{"formula": "interstitial O at the asymmetric 33.6° grain boundary (-2 -13 5)/(-3 -3 2) (Σ33) in bcc Mo", "case": "site ranked 18 of 90 from the most stable by a learned potential, 0.72 solute atoms per nm²", "xc": "r²SCAN + Landauer transport", "remark": "this method missed its lab check on pure metals' clean boundaries", "specific resistance added to the clean boundary's [fΩ m²]": 0.051, "specific resistance [fΩ m²]": 0.889, "mean electron reflection probability (incident from the (-2 -13 5) grain) [%]": 52.3, "mean electron reflection probability (incident from the (-3 -3 2) grain) [%]": 51.6, "Landauer conductance per area [×10¹⁵ S/m²]": 0.5838}
{"formula": "Cl at the Σ17 (410)[001] symmetric tilt grain boundary in fcc Cu", "case": "substituting for Cu, 3.79 solute atoms per nm²", "xc": "PBEsol + Landauer transport", "remark": "the same calculation in r2SCAN missed its lab check on pure metals' clean boundaries; the solute changed the boundary's structure; may not be converged", "specific resistance added to the clean boundary's [fΩ m²]": 0.546, "specific resistance [fΩ m²]": 0.674, "mean electron reflection probability [%]": 43.5, "Landauer conductance per area [×10¹⁵ S/m²]": 0.6445}
{"formula": "C guest atoms at the symmetric (10-12)[1-210] tilt boundary of hcp Ru", "case": "interstitial dopant, areal concentration 1.46×10¹⁸ m⁻²", "xc": "r²SCAN + Landauer transport", "remark": "this method missed its lab check on pure metals' clean boundaries; may not be converged", "specific resistance added to the clean boundary's [fΩ m²]": -0.023, "specific resistance [fΩ m²]": 0.521, "mean electron reflection probability [%]": 47.6, "Landauer conductance per area [×10¹⁵ S/m²]": 0.9134}
{"formula": "tin replacing aluminum at a Σ5 (310)[001] symmetrical tilt boundary in CsCl-structured RuAl", "case": "3.55 at/nm² of solute", "xc": "LAK + Landauer transport", "remark": "the same calculation in r2SCAN missed its lab check on pure metals' clean boundaries; may not be converged", "specific resistance added to the clean boundary's [fΩ m²]": 0.020, "specific resistance [fΩ m²]": 2.58, "mean electron reflection probability [%]": 77.1, "Landauer conductance per area [×10¹⁵ S/m²]": 0.2982}